DFT results

crystal & system & theory & remark & forward barrier from the adsorbed state [eV] & ΔE‡ relative to separated reactants [eV] & E$_b$,rev from an intermediate state [eV] \\
\hline
α-cristobalite SiO$_2$(101) surface with 4.9 single silanol groups/nm² & reaction Mg-O-H* + SiH3(NiPr2) → Mg-O-SiH3* + HNiPr2 (next cycle's ligand exchange; following O-H* + MgCp2 → O-Mg(C5H5)* + CpH and then O-Mg(C5H5)* + H2O → O-Mg(OH)* + CpH; the grafted Mg is bonded to two O and one OH of the surface), cell area 1.63 nm² & RPBE//r²SCAN+rVV10 & r2SCAN+rVV10 missed its lab check on barriers; a higher saddle may lie on the way; the reference surface relaxed to a lower form; the starting fragment isn't quite the equation's; the surface rearranged as it relaxed & 0.51 & 0.50 & 0.23 \\